Computed values

Crystal; Case; Functional; Remark; Result
amorphous SiO2 with 4.1 OH per 100 Å² of surface; reaction OH* + phenol → OPh* + H2O, 1.45 nm² supercell, gas pressure 10 Pa; transition-state theory on rev-vdW-DF2//r²SCAN+rVV10; "this method missed its lab check on sticking probabilities; one patch of a glass that a learned potential made; the slab has a lower form"; "log10 k_r (reverse reaction, k_r in s⁻¹) at 250 °C 3.7; log10 of the reactive sticking probability at 250 °C -8.5"
bare W(110) slab; "reaction HfCl4 → HfCl3* + Cl* at a full inhibitor layer of trichloro(propyl)silane (bound by Si(nPr)Cl3 → SiC3H7* + 3 Cl*; 1.3 per nm²), 1.48 nm² supercell, gas pressure 10 Pa"; transition-state theory on rev-vdW-DF2//r²SCAN+rVV10; "not checked against measurements; from a constrained structure, not a true saddle; the inhibitors move aside, over an unknown barrier; with estimated vibrations"; "log10 k_r (reverse reaction, k_r in s⁻¹) at 250 °C 7.0; log10 of the reactive sticking probability at 250 °C -0.2"
amorphous HfO2 with 6.7 OH per 100 Å² of surface; reaction O-H* + WF6 → O-WF5* + HF, 1.19 nm² supercell, gas pressure 10 Pa; transition-state theory on r²SCAN+rVV10; "this method missed its lab check on sticking probabilities; a higher saddle may lie on the way; a lower path may exist; one patch of a glass that a learned potential made"; "log10 k_r (reverse reaction, k_r in s⁻¹) at 250 °C 7.9; log10 of the reactive sticking probability at 250 °C 0.0"
bare TiN(100) slab; "reaction MoF6 → MoF5* + F* at a full inhibitor layer of aniline (bound by aniline → C6H6N* + ½ H2; 4.5 per nm²), less one molecule per cell,, 1.78 nm² supercell, gas pressure 10 Pa"; transition-state theory on rev-vdW-DF2//r²SCAN+rVV10; "not checked against measurements; from a constrained structure, not a true saddle; the rate leaves out the wait in a deeper state, so may be far too fast; the top may be a constrained point on the way into the layer; with estimated vibrations"; "log10 k_r (reverse reaction, k_r in s⁻¹) at 400 °C -15.5; log10 of the reactive sticking probability at 400 °C 0.0"
bare Ru(0001) slab; "reaction Ru(cymene)(chd) → C16H21Ru* + H* (by C-H scission; Ru(cymene)(chd) = (1,3-cyclohexadiene)(p-cymene)ruthenium) at a full inhibitor layer of bis(dimethylamino)dimethylsilane (bound by SiMe2(NMe2)2 → SiC6H17N2* + ½ H2; 1.9 per nm²), less one molecule per cell,, 1.57 nm² supercell, gas pressure 10 Pa"; transition-state theory on r²SCAN+rVV10; "not checked against measurements; a spectator ligand has slipped on or left its metal; from a constrained structure, not a true saddle; the top may be a constrained point on the way into the layer; with estimated vibrations"; log10 k_r (reverse reaction, k_r in s⁻¹) at 250 °C -0.2
amorphous Al2O3 with 7.2 OH per 100 Å² of surface; reaction O-H* + AlMe3 → O-AlMe2* + CH4 (AlMe3 = trimethylaluminium), 1.11 nm² supercell, gas pressure 10 Pa; transition-state theory on r²SCAN+rVV10; "this method missed its lab check on sticking probabilities; a lower path may exist; one patch of a glass that a learned potential made; the slab has a lower form"; "log10 k_r (reverse reaction, k_r in s⁻¹) at 250 °C -7.2; log10 of the reactive sticking probability at 250 °C 0.0"
bare Mo(110) slab; "reaction GaMe3 → C3H8Ga* + H* (by C-H scission; GaMe3 = trimethylgallium) at a full inhibitor layer of butanethiol (bound by BuSH → C4H9S* + ½ H2; 5.9 per nm²), less one molecule per cell,, 1.54 nm² supercell, gas pressure 10 Pa"; transition-state theory on rev-vdW-DF2//r²SCAN+rVV10; "not checked against measurements; from a constrained structure, not a true saddle; other bonds change too; the top may be a constrained point on the way into the layer; with estimated vibrations"; log10 k_r (reverse reaction, k_r in s⁻¹) at 250 °C -0.8
amorphous Ta2O5 with 4.7 OH per 100 Å² of surface; reaction O-H* + Mo(PhEt)2 → O-Mo(PhEt)(PhEt·H)* (Mo(PhEt)2 = bis(ethylbenzene)molybdenum), 1.27 nm² supercell, gas pressure 10 Pa; transition-state theory on r²SCAN+rVV10; "this method missed its lab check on sticking probabilities; a lower path may exist; crowded by its periodic images; one patch of a glass that a learned potential made; the path runs on past a lower product; the slab has a lower form"; log10 k_r (reverse reaction, k_r in s⁻¹) at 250 °C 6.6
amorphous TiO2 with 4.1 OH per nm²; reaction O-H* + Ru(PhEt)(Et-chd) → O-Ru(PhEt)(Et-chd·H)* (Ru(PhEt)(Et-chd) = (1-ethyl-1,4-cyclohexadiene)(ethylbenzene)ruthenium), 1.46 nm² cell, gas at 10 Pa; transition-state theory on rev-vdW-DF2//r²SCAN+rVV10; "this method missed its lab check on sticking probabilities; a higher saddle may lie on the way; a lower path may exist; one patch of a glass that a learned potential made; the saddle covers only part of the step"; log10 k_r (reverse reaction, k_r in s⁻¹) at 250 °C 5.1
hydroxylated monoclinic ZrO2(-111) facet bearing 4.5 bridging OH groups per square nanometer; reaction O-H* + Mo(NMe2)4 → O-Mo(NMe2)3* + HNMe2 (Mo(NMe2)4 = tetrakis(dimethylamido)molybdenum), 1.33 nm² supercell, gas pressure 10 Pa; transition-state theory on ωB97M-V//r²SCAN+rVV10; "r2SCAN+rVV10 missed its lab check on sticking probabilities; a lower path may exist; its electronic state is in doubt"; log10 k_r (reverse reaction, k_r in s⁻¹) at 250 °C 13.0
bare Cu(111); "reaction HfCp(NMe2)3 → C11H22HfN3* + H* (by C-H scission; HfCp(NMe2)3 = (cyclopentadienyl)tris(dimethylamido)hafnium) at a full inhibitor layer of aniline (bound by aniline → C6H6N* + ½ H2; 5.4 per nm²), less one molecule per cell,, 1.48 nm² cell, gas at 10 Pa"; transition-state theory on rev-vdW-DF2//r²SCAN+rVV10; "not checked against measurements; a product has no bond to the surface, and might desorb; an unconfirmed saddle; with estimated vibrations"; log10 k_r (reverse reaction, k_r in s⁻¹) at 250 °C -3.2
bare C54-phase TiSi2(001); "reaction [C4H9S]* + MoCl5 → Cl* + [C4H9S]MoCl4 at a full inhibitor layer of butanethiol (bound by BuSH → C4H9S* + H*; 5.1 per nm²), 1.57 nm² supercell, gas pressure 10 Pa"; transition-state theory on rev-vdW-DF2//r²SCAN+rVV10; "not checked against measurements; each molecule is taken to wait as the bound ion; from a constrained structure, not a true saddle; other bonds change too; the slab has a lower form; with estimated vibrations"; "log10 k_r (reverse reaction, k_r in s⁻¹) at 400 °C 0.0; log10 of the reactive sticking probability at 400 °C -9.7"
non-crystalline Si3N4 with 4.3 surface NH2 and 4.3 surface NH per square nanometer; reaction RuO4 → RuO4* (in which the surface's Si-N bond parts), 1.16 nm² supercell, gas pressure 10 Pa; transition-state theory on rev-vdW-DF2//r²SCAN+rVV10; "this method missed its lab check on sticking probabilities; an unconfirmed saddle; its edge-sharing tetrahedra may be unusually reactive; its electronic state is in doubt; one patch of a glass that a learned potential made; the slab has a lower form; with estimated vibrations"; log10 k_r (reverse reaction, k_r in s⁻¹) at 250 °C 0.3